Simulation summary

rhombohedral CuAlCr2Se6 (R3, No. 146)
functional: DFT-PBE
remark: doubtful: it includes the strain energy of another functional's geometry
formation energy per atom: -0.44 eV atom⁻¹

orthorhombic ordered Zr0.5Ti0.5Si (Pmc2_1, No. 26)
functional: DFT-PBE
formation energy per atom: -0.83 eV atom⁻¹

HfZr3Se8 (P-42m)
functional: DFT-PBE
formation energy per atom: -1.08 eV atom⁻¹

cubic TiPb2TaO6 (Fm-3m, No. 225)
functional: DFT-r2SCAN
formation energy per atom: -2.45 eV atom⁻¹

Sc2CO (R-3m)
functional: DFT (LDA)
remark: doubtful: it includes the strain energy of another functional's geometry
formation energy per atom: -2.15 eV atom⁻¹

monoclinic MgCu3O4 (Pm, No. 6)
functional: DFT-PBEsol
formation energy per atom: -1.00 eV atom⁻¹

orthorhombic Ag2Bi2SO3 (Imm2, No. 44)
functional: revTPSS
remark: doubtful: it includes the strain energy of another functional's geometry
formation energy per atom: -0.52 eV atom⁻¹

cubic CsRbHfI6 (F-43m, No. 216)
functional: DFT-PBEsol
formation energy per atom: -1.43 eV atom⁻¹

orthorhombic ZrHf2TiSi4 (Pmm2, No. 25)
functional: DFT-PBE
formation energy per atom: -0.50 eV atom⁻¹

trigonal TaWSe2Te2 (P3m1, No. 156)
functional: PBE+D3(BJ)
formation energy per atom: -0.40 eV atom⁻¹

monoclinic YScSi2O7 (C2, No. 5)
functional: DFT-r2SCAN
formation energy per atom: -3.48 eV atom⁻¹

RhCo3 (Cmmm)
functional: MACE-MPA-0 (machine-learned potential)
formation energy per atom: 0.05 eV atom⁻¹

tetragonal LaSnPt2 (P4/mmm, No. 123)
functional: PET-MAD-S 1.6 (machine-learned potential)
formation energy per atom: -0.76 eV atom⁻¹

tetragonal Au2HgSiTe4 (I-42m, No. 121)
functional: DFT-PBEsol
formation energy per atom: -0.02 eV atom⁻¹

trigonal Pb6S5Se (P-3m1, No. 164)
functional: MACE-MPA-0 (machine-learned potential)
formation energy per atom: -0.55 eV atom⁻¹

monoclinic Mg3Zn2Cd3Te8 (Pm, No. 6)
functional: DFT-PBE
remark: doubtful: it includes the strain energy of another functional's geometry
formation energy per atom: -0.59 eV atom⁻¹

monoclinic ScInSi2O7 (C2/m, No. 12)
functional: SevenNet-0 (machine-learned potential)
formation energy per atom: -2.75 eV atom⁻¹

orthorhombic CdGeAs2 (Aem2, No. 39)
functional: PET-OMAD-S (machine-learned potential)
formation energy per atom: -0.03 eV atom⁻¹
measured: CdGeAs2 (I-42d): formation enthalpy -64.8 kJ/mol, or -0.168 eV/atom

hexagonal Cu2SnBi (P-6m2, No. 187)
functional: DFT-PBE
formation energy per atom: 0.04 eV atom⁻¹

orthorhombic Mn7Co (Pmmm, No. 47)
functional: PET-OMat-S (machine-learned potential)
formation energy per atom: -0.01 eV atom⁻¹

NaCa2Sb3O10 (P4/mmm)
functional: DFT-r2SCAN
formation energy per atom: -1.93 eV atom⁻¹

orthorhombic NbWMo2S8 (Pmm2, No. 25)
functional: rev-vdW-DF2
formation energy per atom: -1.06 eV atom⁻¹

Ti4GeSi7 (C2)
functional: DFT (LDA)
remark: doubtful: it includes the strain energy of another functional's geometry
formation energy per atom: -0.64 eV atom⁻¹

NbPtSi2 (P4/mmm)
functional: DFT (LDA)
formation energy per atom: -0.55 eV atom⁻¹